Simulation summary

Formula; System; Method; Remark; Result
reaction of [Zn(H2O)6]²⁺ with C7H3NO4²⁻ in water to give [Zn(C7H3NO4)(H2O)3] and 3 H2O; ligand, in any protonation state: dipicolinate; PBE0-D3(BJ)/SMD//B3LYP-D4 with 12 explicit outer waters; "the same calculation in ωB97M-V/SMD missed its lab check; the method's mean absolute error on like measurements is 3.3 log units; a structure keeps a stray imaginary mode"; log10 of the binding constant at 25 °C 13.6
reaction [Sn(C3H2O4)(H2O)2] + C3H2O4²⁻ ⇌ [Sn(C3H2O4)2]²⁻ + 2 H2O in aqueous solution; ligand, in any protonation state: malonate; DLPNO-CCSD(T)/CBS//B3LYP-D4 plus ωB97M-V/SMD solvation with no outer waters; "the same calculation in ωB97M-V/SMD missed its lab check; the method's mean absolute error on like measurements is 9.5 log units"; log10 of the binding constant at 25 °C 11.9
reaction of [Ba(H2O)9]²⁺ with HPO4²⁻ in water to give [Ba(HPO4)(H2O)7] and 2 H2O; ligand, in any protonation state: phosphate; r²SCAN-D4/SMD//B3LYP-D4 with 12 explicit outer waters; "the same calculation in ωB97M-V/SMD missed its lab check; the method's mean absolute error on like measurements is 2.9 log units"; log10 of the binding constant at 25 °C -2.4
complexation equilibrium Au(C2H3N3)(H2O)⁺ + C2H3N3 = Au(C2H3N3)2⁺ + H2O in aqueous medium; ligand, in any protonation state: 1,2,4-triazole; DLPNO-CCSD(T)/CBS//B3LYP-D4 plus ωB97M-V/SMD solvation with no outer waters; "the same calculation in ωB97M-V/SMD missed its lab check; the method's mean absolute error on like measurements is 9.5 log units"; log10 of the binding constant at 25 °C 9.3
the aqueous equilibrium [Bi(C3H4N2)(H2O)7]³⁺ + C3H4N2 ⇌ [Bi(C3H4N2)2(H2O)6]³⁺ + H2O; ligand, in any protonation state: imidazole; ωB97M-V/C-PCM//B3LYP-D4 with no outer waters; the same calculation in ωB97M-V/SMD missed its lab check; log10 of the binding constant at 25 °C 5.3
conversion of aqueous [Ga(NO3)2(H2O)4]⁺ and NO3⁻ into dissolved [Ga(NO3)3(H2O)3] plus H2O; ligand, in any protonation state: nitrate; ωB97M-V/SMD//B3LYP-D4 with 12 explicit outer waters; "this method missed its lab check; the method's mean absolute error on like measurements is 2.5 log units"; "log10 of the binding constant at 25 °C -5.4; standard Gibbs energy of reaction at 25 °C 30.9 kJ/mol"
[Mo(H2O)6]³⁺ + C6H5O7³⁻ ⇌ [Mo(C6H5O7)(H2O)3] + 3 H2O (aq); ligand, in any protonation state: citrate; LC-ωPBE-D3(BJ)/SMD//B3LYP-D4 with no outer waters; "the same calculation in ωB97M-V/SMD missed its lab check; the method's mean absolute error on like measurements is 10.4 log units"; log10 of the binding constant at 25 °C 36.9
reaction [Mn(C2O4)(H2O)4] + C2O4²⁻ ⇌ [Mn(C2O4)2(H2O)2]²⁻ + 2 H2O in aqueous solution; ligand, in any protonation state: oxalate; LC-ωPBE-D3(BJ)/SMD//B3LYP-D4 with no outer waters; "the same calculation in ωB97M-V/SMD missed its lab check; the method's mean absolute error on like measurements is 10.4 log units"; log10 of the binding constant at 25 °C 8.9
[Cu(CN)(H2O)3](aq) + CN⁻(aq) ⇌ [Cu(CN)2(H2O)2]⁻(aq) + H2O; ligand, in any protonation state: cyanide; r²SCAN-D4/SMD//B3LYP-D4 with 12 explicit outer waters; "the same calculation in ωB97M-V/SMD missed its lab check; the method's mean absolute error on like measurements is 2.9 log units"; log10 of the binding constant at 25 °C 13.4
aqueous ligand substitution [Ga(H2O)6]³⁺ + C6H18N4 → [Ga(C6H19N4)(OH)(H2O)2]³⁺ + 3 H2O; ligand, in any protonation state: triethylenetetramine; ωB97M-V/SMD//B3LYP-D4 with no outer waters; "this method missed its lab check; the method's mean absolute error on like measurements is 9.3 log units"; "log10 of the binding constant at 25 °C 35.4; standard Gibbs energy of reaction at 25 °C -202.3 kJ/mol"
ligand exchange reaction [Fe(C2H3N3)(H2O)5]²⁺ + C2H3N3 → [Fe(C2H3N3)2(H2O)4]²⁺ + H2O in water; ligand, in any protonation state: 1,2,4-triazole; ωB97M-V/SMD//B3LYP-D4 with no outer waters; "this method missed its lab check; the method's mean absolute error on like measurements is 9.3 log units"; "log10 of the binding constant at 25 °C -2.5; standard Gibbs energy of reaction at 25 °C 14.3 kJ/mol"
aqueous-phase process [Ba(H2O)9]²⁺ + C10H12N2O8⁴⁻ → [Ba(C10H12N2O8)(H2O)2]²⁻ + 7 H2O; ligand, in any protonation state: ethylenediaminetetraacetate; PBE0-D3(BJ)/SMD//B3LYP-D4 with 12 explicit outer waters; "the same calculation in ωB97M-V/SMD missed its lab check; the method's mean absolute error on like measurements is 3.3 log units"; log10 of the binding constant at 25 °C 20.8
ligand substitution [V(H2O)6]³⁺ + HPO4²⁻ → [V(H2PO4)(OH)(H2O)4]⁺ + H2O in water; ligand, in any protonation state: phosphate; PBE0-D3(BJ)/SMD//B3LYP-D4 with 12 explicit outer waters; "the same calculation in ωB97M-V/SMD missed its lab check; the method's mean absolute error on like measurements is 3.3 log units"; log10 of the binding constant at 25 °C 6.3
aqueous-phase process [VO(H2O)5]²⁺ + C2H4O7P2⁴⁻ → [VO(C2H5O7P2)(OH)(H2O)2]²⁻ + 2 H2O; ligand, in any protonation state: 1-hydroxyethane-1,1-diphosphonate; LC-ωPBE-D3(BJ)/SMD//B3LYP-D4 with no outer waters; "the same calculation in ωB97M-V/SMD missed its lab check; the method's mean absolute error on like measurements is 10.4 log units"; log10 of the binding constant at 25 °C 43.2
aqueous-phase process [Sr(H2O)9]²⁺ + C10H12N2O8⁴⁻ → [Sr(C10H12N2O8)(H2O)3]²⁻ + 6 H2O; ligand, in any protonation state: ethylenediaminetetraacetate; r²SCAN-D4/SMD//B3LYP-D4 with no outer waters; "the same calculation in ωB97M-V/SMD missed its lab check; the method's mean absolute error on like measurements is 10.1 log units"; log10 of the binding constant at 25 °C 24.2
the aqueous equilibrium [Ru(H2PO4)2(H2O)4]⁺ + H2PO4⁻ ⇌ [Ru(H2PO4)3(H2O)3] + H2O; ligand, in any protonation state: phosphate; r²SCAN-D4/SMD//B3LYP-D4 with 12 explicit outer waters; "the same calculation in ωB97M-V/SMD missed its lab check; the method's mean absolute error on like measurements is 2.9 log units"; log10 of the binding constant at 25 °C -2.4
C3H4N2 binding to [Cr(C3H4N2)(H2O)5]³⁺ in water (giving [Cr(C3H4N2)2(H2O)4]³⁺ + H2O); ligand, in any protonation state: pyrazole; PBE0-D3(BJ)/SMD//B3LYP-D4 with 12 explicit outer waters; "the same calculation in ωB97M-V/SMD missed its lab check; the method's mean absolute error on like measurements is 3.3 log units"; log10 of the binding constant at 25 °C 4.0
the aqueous equilibrium [Fe(H2O)6]³⁺ + C6H18N4 ⇌ [Fe(C6H19N4)(OH)(H2O)2]³⁺ + 3 H2O; ligand, in any protonation state: triethylenetetramine; LC-ωPBE-D3(BJ)/SMD//B3LYP-D4 with no outer waters; "the same calculation in ωB97M-V/SMD missed its lab check; the method's mean absolute error on like measurements is 10.4 log units"; log10 of the binding constant at 25 °C 41.5
the aqueous equilibrium [Hg(C2O4)(H2O)3] + C2O4²⁻ ⇌ [Hg(C2O4)2(H2O)3]²⁻; ligand, in any protonation state: oxalate; ωB97M-V/SMD//B3LYP-D4 with 12 explicit outer waters; "this method missed its lab check; the method's mean absolute error on like measurements is 2.5 log units"; "log10 of the binding constant at 25 °C 2.4; standard Gibbs energy of reaction at 25 °C -13.6 kJ/mol"
aqueous ligand substitution [Fe(H2O)6]³⁺ + C4H13N3 → [Fe(C4H14N3)(OH)(H2O)3]³⁺ + 2 H2O; ligand, in any protonation state: diethylenetriamine; PBE0-D3(BJ)/SMD//B3LYP-D4 with 12 explicit outer waters; "the same calculation in ωB97M-V/SMD missed its lab check; the method's mean absolute error on like measurements is 3.3 log units"; log10 of the binding constant at 25 °C 16.2
aqueous equilibrium [Ce(C2H5NO2)(OH)(H2O)5]³⁺ + C2H4NO2⁻ ⇌ [Ce(C2H5NO2)2(OH)2(H2O)4]²⁺; ligand, in any protonation state: glycinate; ωB97M-V/SMD//B3LYP-D4 with 12 explicit outer waters; "this method missed its lab check; the method's mean absolute error on like measurements is 2.5 log units"; "log10 of the binding constant at 25 °C 7.4; standard Gibbs energy of reaction at 25 °C -42.0 kJ/mol"
[Cu(C2H4NO2)2(H2O)](aq) + C2H4NO2⁻(aq) ⇌ [Cu(C2H4NO2)3]⁻(aq) + H2O; ligand, in any protonation state: glycinate; ωB97M-V/SMD//B3LYP-D4 with no outer waters; "this method missed its lab check; the method's mean absolute error on like measurements is 9.3 log units"; "log10 of the binding constant at 25 °C 1.9; standard Gibbs energy of reaction at 25 °C -11.1 kJ/mol"
aqueous ligand substitution [Fe(C2H8N2)2(H2O)2]³⁺ + C2H8N2 → [Fe(C2H8N2)3]³⁺ + 2 H2O; ligand, in any protonation state: ethylenediamine; ωB97M-V/SMD//B3LYP-D4 with 12 explicit outer waters; "this method missed its lab check; the method's mean absolute error on like measurements is 2.5 log units; a structure keeps a stray imaginary mode"; "log10 of the binding constant at 25 °C 12.6; standard Gibbs energy of reaction at 25 °C -71.9 kJ/mol"
the aqueous equilibrium [Sn(SO4)(H2O)3] + SO4²⁻ ⇌ [Sn(SO4)2(H2O)2]²⁻ + H2O; ligand, in any protonation state: sulfate; PBE0-D3(BJ)/SMD//B3LYP-D4 with 12 explicit outer waters; "the same calculation in ωB97M-V/SMD missed its lab check; the method's mean absolute error on like measurements is 3.3 log units"; log10 of the binding constant at 25 °C -0.4
aqueous equilibrium [Co(SO4)(H2O)5]⁺ + SO4²⁻ ⇌ [Co(SO4)2(H2O)4]⁻ + H2O; ligand, in any protonation state: sulfate; r²SCAN-D4/SMD//B3LYP-D4 with 12 explicit outer waters; "the same calculation in ωB97M-V/SMD missed its lab check; the method's mean absolute error on like measurements is 2.9 log units"; log10 of the binding constant at 25 °C 5.0
reaction [Ti(H2O)6]³⁺ + H2PO4⁻ ⇌ [Ti(H2PO4)(H2O)5]²⁺ + H2O in aqueous solution; ligand, in any protonation state: phosphate; ωB97M-V/SMD//B3LYP-D4 with no outer waters; "this method missed its lab check; the method's mean absolute error on like measurements is 9.3 log units"; "log10 of the binding constant at 25 °C 9.9; standard Gibbs energy of reaction at 25 °C -56.7 kJ/mol"
complexation equilibrium Au(C3H4N2)(H2O)⁺ + C3H4N2 = Au(C3H4N2)2⁺ + H2O in aqueous medium; ligand, in any protonation state: imidazole; ωB97M-V/SMD//B3LYP-D4 with 12 explicit outer waters; "this method missed its lab check; the method's mean absolute error on like measurements is 2.5 log units"; "log10 of the binding constant at 25 °C 10.0; standard Gibbs energy of reaction at 25 °C -56.9 kJ/mol"
the aqueous equilibrium [Cu(C6H5N3)(H2O)5]²⁺ + C6H5N3 ⇌ [Cu(C6H5N3)2(H2O)4]²⁺ + H2O; ligand, in any protonation state: benzotriazole; PBE0-D3(BJ)/SMD//B3LYP-D4 with no outer waters; "the same calculation in ωB97M-V/SMD missed its lab check; the method's mean absolute error on like measurements is 10.0 log units; a structure keeps a stray imaginary mode"; log10 of the binding constant at 25 °C 2.4
reaction [In(H2O)6]³⁺ + CN⁻ ⇌ [In(CN)(H2O)5]²⁺ + H2O in aqueous solution; ligand, in any protonation state: cyanide; PBE0-D3(BJ)/SMD//B3LYP-D4 with 12 explicit outer waters; "the same calculation in ωB97M-V/SMD missed its lab check; the method's mean absolute error on like measurements is 3.3 log units"; log10 of the binding constant at 25 °C 8.8
the aqueous equilibrium [Sn(C2O4)(H2O)2] + C2O4²⁻ ⇌ [Sn(C2O4)2]²⁻ + 2 H2O; ligand, in any protonation state: oxalate; ωB97M-V/SMD//B3LYP-D4 with 12 explicit outer waters; "this method missed its lab check; the method's mean absolute error on like measurements is 2.5 log units"; "log10 of the binding constant at 25 °C 8.4; standard Gibbs energy of reaction at 25 °C -48.2 kJ/mol"
formation of [SrBr(H2O)7]⁺ from [Sr(H2O)9]²⁺ and Br⁻ in aqueous solution with release of 2 H2O; -; ωB97M-V/SMD//B3LYP-D4 with 12 explicit outer waters; "this method missed its lab check; the method's mean absolute error on like measurements is 2.5 log units"; "log10 of the binding constant at 25 °C -1.4; standard Gibbs energy of reaction at 25 °C 7.9 kJ/mol"
NH3 binding to [Bi(NH3)3(H2O)5]³⁺ in water (giving [Bi(NH3)4(H2O)4]³⁺ + H2O); -; ωB97M-V/SMD//B3LYP-D4 with 12 explicit outer waters plus a DLPNO-CCSD(T) correction found without them; "the same calculation in ωB97M-V/SMD missed its lab check; the method's mean absolute error on like measurements is 2.3 log units"; log10 of the binding constant at 25 °C 4.8